Simulation summary

Calculations on MoCl5 adsorbed on a full inhibitor layer of benzaldehyde (bound by benzaldehyde → benzaldehyde*; 2.2 per nm²), less one molecule per cell, on clean TiN(100) surface (1.78 nm² cell) with optB88-vdW//r²SCAN+rVV10 (remark: not checked against measurements; its electronic state is in doubt; the inhibitors move aside, over an unknown barrier) yield a molecular adsorption energy (negative if bound) of -5.25 eV.
With r²SCAN+rVV10, we obtain for the reaction O-H* + Hf(NMe2)4 → O-Hf(NMe2)3* + HNMe2 (Hf(NMe2)4 = tetrakis(dimethylamido)hafnium) at a full inhibitor layer of butyl(dimethylamino)dimethylsilane (bound by SiMe2(nBu)(NMe2) + H* → SiC6H15* + C2H7N; 2.5 per nm²), less one molecule per cell, on amorphous HfO<sub>2</sub> with 6.7 OH per 100 Å² of surface (1.19 nm² cell) (remark: one patch of a glass that a learned potential made) a Bader charge of the reacting O atom at the transition state of -1.34 e, a Bader charge of the reacting H atom at the transition state of 0.57 e, a Bader charge of the reacting Hf atom at the transition state of 2.47 e and a Bader charge of the reacting N atom at the transition state of -1.24 e.
With optB88-vdW//r²SCAN+rVV10, we obtain for the reaction MoCl5 → MoCl4* + Cl* on bare (001) surface of tetragonal β-Mo<sub>2</sub>N-type W<sub>2</sub>N (1.46 nm² cell) (remark: not checked against measurements; its electronic state is in doubt; the slab has a lower form) a reaction energy (from the separated reactants to the adsorbed products, with the surface annealed) of -6.96 eV.
Calculations on the reaction C4H11OSi* → CH3* + C3H8OSi* at a full inhibitor layer of methoxytrimethylsilane (bound by SiMe3(OMe) → SiC4H11O* + ½ H2; 2.6 per nm²) on bare molybdenum(110) (1.54 nm² cell) with RPBE//r²SCAN+rVV10 (remark: r2SCAN+rVV10 missed its lab check on layers' densities and losses; a higher saddle may lie on the way; other bonds change too) yield an activation barrier of 1.27 eV.
With transition-state theory on optB88-vdW//r²SCAN+rVV10 (no better than guessing on published processes), we obtain for the initial uptake of bis(cyclopentadienyl)dimethylhafnium with no inhibitor on wurtzite CoO(0001) with 5.7 bridging OH per nm², modelling native cobalt oxide, versus amorphous SiO<sub>2</sub> with 4.1 OH per nm² (precursor at 10 Pa) (remark: r2SCAN+rVV10 missed its lab check on sticking probabilities; first steps on ideal surfaces, not a film's selectivity; one patch of a glass that a learned potential made; the slab has a lower form; this approach missed its lab check on selectivity; this method nearly closes the oxide's gap; uptake on oxidised Co is rough) a log10 of the uptake rate on oxidised Co over that on SiO2 (150 °C) of -1.2, a log10 of the uptake rate on oxidised Co over that on SiO2 (250 °C) of -2.7 and a log10 of the uptake rate on oxidised Co over that on SiO2 (350 °C) of -3.2.
Calculations on the reaction [C5H4N]H* + MoCl5 → [C5H4N]MoCl4* + HCl at a full inhibitor layer of pyridine (bound by pyridine → C5H4N* + H*; 2.0 per nm²) on amorphous MoO<sub>3</sub> with 4.1 OH/nm² (model of the native oxide on Mo) (1.46 nm² cell) with r²SCAN+rVV10 (remark: not checked against measurements; a structure isn't fully relaxed; its electronic state is in doubt; may be too low, as electrons probably enter the slab's coarsely sampled conduction band; one patch of a glass that a learned potential made) yield a reaction energy (from the separated reactants to the adsorbed products) of -1.28 eV.
With transition-state theory on r²SCAN+rVV10, we obtain for H2 adsorbed on non-crystalline Al<sub>2</sub>O<sub>3</sub> with 7.2 OH nm⁻², on which O-H* + MoO<sub>2</sub>Br<sub>2</sub> → O-MoO<sub>2</sub>Br* + HBr has taken place (1.11 nm² cell) (remark: not checked against measurements; one patch of a glass that a learned potential made; the slab has a lower form) a Arrhenius activation energy of molecular desorption (250 °C) of 0.02 eV, a log10 of the prefactor of molecular desorption in s⁻¹ (250 °C) of 13.2, a log10 of the rate constant of molecular desorption in s⁻¹ (150 °C) of 12.9, a log10 of the rate constant of molecular desorption in s⁻¹ (250 °C) of 12.9, a log10 of the rate constant of molecular desorption in s⁻¹ (350 °C) of 13.0 and a log10 of the rate constant of molecular desorption in s⁻¹ (450 °C) of 13.0.
With r²SCAN+rVV10, we obtain for MoO2Cl2 adsorbed on a full inhibitor layer of (dimethylamino)trimethylsilane (bound by SiMe3(NMe2) → SiC5H14N* + ½ H2; 1.9 per nm²), less one molecule per cell, on bare cubic TaN(100), distorted (1.54 nm² cell) (remark: not checked against measurements; a better pose may have been missed; its electronic state is in doubt; the ideal slab's distortion is peculiar to this cell) a molecular adsorption energy (negative if bound) of -5.55 eV.
Calculations on bis(cyclopentadienyl)dimethylhafnium adsorbed on a full inhibitor layer of aniline (bound by aniline → C6H6N* + ½ H2; 5.4 per nm²), less one molecule per cell, on bare copper(111) (1.48 nm² cell) with r²SCAN+rVV10 yield a shortest distance from the molecule's H to an inhibitor's H of 2.23 Å, a height of the precursor's Hf above the undisturbed layer's top heavy atom of 3.8 Å and a net Bader charge of the adsorbed molecule of -0.01 e.
Calculations on the reaction O-H* + HfCp(NMe2)3 → O-Hf(C5H5)(NMe2)2* + HNMe2 (HfCp(NMe2)3 = (cyclopentadienyl)tris(dimethylamido)hafnium) on (OH + H)/Si(100)-(2×1) (1 OH and 1 H per dimer, all OH on the same side of the row) (1.18 nm² cell) with HSE06-D3(BJ)//r²SCAN+rVV10 (remark: not checked against measurements) yield a reaction energy (from the separated reactants to the adsorbed products) of -1.86 eV, a reaction energy (from the separated reactants to the separated products) of -1.43 eV, a reaction energy (from the separated reactants to the separated products, with the surface annealed) of -1.70 eV and a desorption energy of the gaseous product of 0.43 eV.
Calculations on the reaction HfCl4 → HfCl3* + Cl* at a full inhibitor layer of CF3C2H4SH (bound by CF3C2H4SH → C3H4SF3* + ½ H2; 6.1 per nm²) on bare tungsten(110) (1.48 nm² cell) with rev-vdW-DF2//r²SCAN+rVV10 (remark: not checked against measurements; a product has no bond to the surface, and might desorb; includes a rearrangement of the surface; the inhibitors move aside, over an unknown barrier) yield a reaction energy (from the separated reactants to the adsorbed products) of 0.37 eV.
With transition-state theory on rev-vdW-DF2//r²SCAN+rVV10, we obtain for the reaction Ru(acac)3 → Ru(acac)2* + acac* (Ru(acac)3 = tris(acetylacetonato)ruthenium) at a full inhibitor layer of acetic acid (bound by AcOH → C2H3O2* + ½ H2; 7.6 per nm²), less one molecule per cell, on bare ruthenium(0001) (1.57 nm² cell, gas at 10 Pa) (remark: not checked against measurements; a surface atom is drawn up, over an unknown barrier; from a constrained structure, not a true saddle; with estimated vibrations) a log10 of the rate constant of the reaction from the adsorbed state in s⁻¹ (250 °C) of -53.6.
Calculations on tris(dimethylamino)silane adsorbed on a full inhibitor layer of (dimethylamino)trimethylsilane (bound by SiMe3(NMe2) + H* → SiC3H9* + C2H7N; 0.7 per nm²) on methylated amorphous SiO2 (a model of SiOCH), with 2.8 Si-CH3 and 1.4 OH per nm² (1.45 nm² cell) with transition-state theory on r²SCAN+rVV10 (remark: not checked against measurements; one patch of a glass that a learned potential made; the slab may have a lower form; with estimated vibrations) yield a Arrhenius activation energy of molecular desorption (250 °C) of 0.62 eV, a log10 of the prefactor of molecular desorption in s⁻¹ (250 °C) of 18.3, a log10 of the rate constant of molecular desorption in s⁻¹ (150 °C) of 10.9 and a log10 of the rate constant of molecular desorption in s⁻¹ (250 °C) of 12.3.
Calculations on Si2H6 adsorbed on Ge(100)-(2×1), with one H on each dimer atom (1.28 nm² cell, gas at 10 Pa) with transition-state theory on optB88-vdW//r²SCAN+rVV10 (remark: not checked against measurements) yield a log10 of the equilibrium fractional coverage by the intact molecule, ignoring reactions (250 °C) of -7.7.
With transition-state theory on rev-vdW-DF2//r²SCAN+rVV10, we obtain for the reaction RuCp2 → Ru(C5H5)* + C5H5* (RuCp2 = bis(cyclopentadienyl)ruthenium) on bare cobalt(0001) (0.84 nm² cell, gas at 10 Pa) (remark: this method missed its lab check on sticking probabilities; a higher saddle may lie on the way; crowded by its periodic images; the adsorbed molecule has a nearly broken bond) a log10 of the rate constant of the reaction from the adsorbed state in s⁻¹ (250 °C) of 4.6.
With transition-state theory on rev-vdW-DF2//r²SCAN+rVV10, we obtain for the reaction Ru(acac)3 → C15H20O6Ru* + H* (by C-H scission; Ru(acac)3 = tris(acetylacetonato)ruthenium) on pristine C54-TiSi<sub>2</sub>(001) (1.57 nm² cell, gas at 10 Pa) (remark: this method missed its lab check on sticking probabilities; assumes that the H is carried off; crowded by its periodic images; other bonds change too; the adsorbed molecule has a nearly broken bond; the slab has a lower form) a log10 of the net rate per site in s⁻¹, ignoring competing reactions (150 °C) of 2.2, a log10 of the net rate per site in s⁻¹, ignoring competing reactions (250 °C) of 3.8, a log10 of the net rate per site in s⁻¹, ignoring competing reactions (350 °C) of 4.0 and a log10 of the net rate per site in s⁻¹, ignoring competing reactions (450 °C) of 4.0.
Calculations on the reaction Ru(acac)3 → RuC15H21O6* (in which its C bonds to the surface's O; Ru(acac)3 = tris(acetylacetonato)ruthenium) on hydroxylated monoclinic ZrO<sub>2</sub>(-111) with 4.5 bridging OH nm⁻² (1.33 nm² cell, gas at 10 Pa) with transition-state theory on optB88-vdW//r²SCAN+rVV10 (remark: r2SCAN+rVV10 missed its lab check on sticking probabilities; a lower, reacted state exists; crowded by its periodic images; the product can fall back, so it assumes a further step that takes 1 s) yield a log10 of the net rate per site in s⁻¹, ignoring competing reactions (150 °C) of -1.6, a log10 of the net rate per site in s⁻¹, ignoring competing reactions (250 °C) of -4.6, a log10 of the net rate per site in s⁻¹, ignoring competing reactions (350 °C) of -6.8 and a log10 of the net rate per site in s⁻¹, ignoring competing reactions (450 °C) of -8.4.
With r²SCAN+rVV10, we obtain for the reaction Si3H8 → Si2H5* + SiH3* on adsorbate-free Si<sub>0.5</sub>Ge<sub>0.5</sub>(100) with p(2×2) dimer buckling (1.22 nm² cell) (remark: this method missed its lab check on barriers; a lower path may exist; one random arrangement of the alloy) an activation barrier (from the adsorbed state) of 0.51 eV and a transition-state energy (relative to the separated reactants) of -0.26 eV.
Calculations on the reaction O-H* + MoO2Cl2 → O-MoO2Cl* + HCl at a full inhibitor layer of trimethoxy(propyl)silane (bound by Si(nPr)(OMe)3 + H* → SiC5H13O2* + CH4O; 2.0 per nm²), less one molecule per cell, on amorphous WO<sub>3</sub>, OH coverage 4.1 nm⁻² (native WOx model) (1.46 nm² cell) with r²SCAN+rVV10 (remark: not checked against measurements; from a constrained structure, not a true saddle; one patch of a glass that a learned potential made) yield a transition-state energy (relative to the separated reactants) of -0.47 eV, an activation barrier (from the adsorbed state) of 0.43 eV and a shift of the transition-state energy by the inhibitor (inhibited less uninhibited surface, each at its best site) of -0.18 eV.
Calculations on the reaction MoH(C5H5)2* + H2 → MoH2(C5H5)* + CpH on amorphous Ta<sub>2</sub>O<sub>5</sub> with 4.7 OH per nm² after the reaction O-H* + MoCp2H2 → O-MoH(C<sub>5</sub>H<sub>5</sub>)<sub>2</sub>* + H<sub>2</sub> (1.27 nm² cell) with HSE06-D3(BJ)//r²SCAN+rVV10 (remark: not checked against measurements; its electronic state is in doubt; one patch of a glass that a learned potential made; the precursor's own reaction is doubtful; the slab has a lower form) yield a reaction energy (from the separated reactants to the separated products) of 2.11 eV and a desorption energy of the gaseous product of 1.57 eV.
With transition-state theory on optB88-vdW//r²SCAN+rVV10, we obtain for the reaction [C4H10O3Si]H* + HfCl4 → [C4H10O3Si]HfCl3* + HCl at a full inhibitor layer of butyltrihydroxysilane (bound by Si(nBu)(OH)3 + NH2* → SiC4H11O3* + NH3; 3.4 per nm²) on amorphous Si3N4 with 4.3 NH2 and 4.3 NH per nm² (1.16 nm² cell, gas at 10 Pa) (remark: not checked against measurements; from a constrained structure, not a true saddle; its edge-sharing tetrahedra may be unusually reactive; one patch of a glass that a learned potential made; the slab has a lower form; the top may be a constrained point on the way into the layer; with estimated vibrations) a log10 of the rate constant of the reaction from the adsorbed state in s⁻¹ (250 °C) of 8.3.
Calculations on RuO4 adsorbed on bare TiC(100) (1.21 nm² cell) with r²SCAN+rVV10 (remark: a structure isn't fully relaxed) yield a shortest distance from the molecule's Ru to the surface's C of 1.81 Å, a shortest distance from the molecule's O to the surface's Ti of 1.85 Å, an elongation of the molecule's most stretched Ru-O bond on adsorption of 13 % and a net Bader charge of the adsorbed molecule of -2.00 e.
With transition-state theory on HSE06-D3(BJ)//r²SCAN+rVV10, we obtain for HfCl4 adsorbed on a full inhibitor layer of (dimethylamino)trimethylsilane (bound by SiMe3(NMe2) + H* → SiC3H9* + C2H7N; 2.8 per nm²) on (0001) facet of wurtzite-type ZnO bearing 5.6 bridging hydroxyl (OH) groups per square nanometer (1.44 nm² cell) (remark: not checked against measurements; it binds more strongly between the inhibitors; rates may be too high at low temperature; the polar slab has an unscreened field; with estimated vibrations) a log10 of the rate constant of molecular desorption in s⁻¹ (150 °C) of 12.7.
With r²SCAN+rVV10, we obtain for an inhibitor layer of aniline (bound by aniline + OH* → C6H6N* + H2O) on GaN(0001), with OH on three in four of the top Ga atoms and H2O on the rest (1.05 nm² cell) (remark: this method missed its lab check on layers' densities and losses; sensitive to the site; some protons have moved; the slab has a lower form; this layer may not form) a saturation coverage (until sites run out or further molecules gain over 0.5 eV less than the first) of 2.9 molecules per nm².
Calculations on the reaction O-[C4H12NSi]* + Hf(NMe2)4 → O-Hf(NMe2)3* + [C4H12NSi]NMe2 (Hf(NMe2)4 = tetrakis(dimethylamido)hafnium) at a full inhibitor layer of bis(dimethylamino)dimethylsilane (bound by SiMe2(NMe2)2 + H* → SiC4H12N* + C2H7N; 2.8 per nm²) on native cobalt oxide, modelled as wurtzite CoO(0001) with 5.7 bridging OH/nm² (1.40 nm² cell) with optB88-vdW//r²SCAN+rVV10 (remark: not checked against measurements; from a constrained structure, not a true saddle; other bonds change too; this method nearly closes the oxide's gap) yield a transition-state energy (relative to the separated reactants) of 3.77 eV and an activation barrier (from the adsorbed state) of 4.63 eV.